Simulation summary

With r2SCAN+D4, we obtain for NbTa2Te6 (C2/m) a mass density of 8.31 g/cm^3, a signed distance to the hull of all other phases (positive above) of -5 meV/atom and a density of states at the Fermi level of 0.37 per eV per atom.
With r2SCAN, we obtain for NiHf6Sb2 (11-20) (P-62m) (spin-restricted) an E_surf of 1.77 J m-2.
With r2SCAN, we obtain for B2 VRu (Pm-3m) a bulk modulus B0 of 250 GPa.
With r2SCANh, we obtain for CuAlS2O8 (C2/m) a V/N of 12.5 Å³ per atom.
With r2SCAN, we obtain for PrAgAl (Pnma) an average energy of a set of vacancies of 1.28 eV.
Calculations on SbSiTe3 (R-3) with r2SCAN+D4 yield a formation energy per atom of -0.14 eV atom⁻¹.
With r2SCAN, we obtain for Fe2LiP2 (I4/mmm) a maximum local magnetic moment of 0.88 Bohr magnetons, a volume magnetization μ0M of 0.32 T, a magnitude of the spin polarization at the Fermi level of 7 % and an E(lowest non-FM order) − E(FM) of 4 meV per magnetic atom.
Calculations on γ-In2Se3 with HSE06 yield a total magnetic moment per atom of 0.00 μ_B/atom.
Calculations on Rh2ScSi (021) (Cmcm) with r2SCAN yield an E_vac − EF of 4.14 eV.
With r2SCAN, we obtain for GaSc7Ag8Ba16O32 (I4/mmm) a mass density of 5.81 g/cm^3, a signed distance to the hull of all other phases (positive above) of 9 meV/atom and an E_coh of 5.41 eV atom⁻¹.
Calculations on Ni7Cr3 (100) (C2/m) with r2SCAN yield an E_vac − EF of 4.03 eV.
Calculations on polar orthorhombic HfO2 (111) (Pca2_1) with r2SCAN yield an E_surf of 1.46 J m-2.
Calculations on SiTeS (P2_1/c) with HSE06 yield a theoretical minimum direct energy gap of 2.34 eV.
With r2SCAN, we obtain for the (001) surface of Li3CuNb8O22 (P1) (remark: may be polar) an E_surf of 0.99 J m-2.
Calculations on perovskite SnCaO3 with the study of doping limits (r2SCAN, against HSE06's band edges) yield an n-type doping limit below the conduction band minimum of -0.321 eV and a VBM-referenced Fermi energy at the hole-doping limit of 1.48 eV.
Calculations on Sn3HgSbP (P2_1/m) with r2SCAN+rVV10 yield a lowest antisite pair formation energy of 0.27 eV.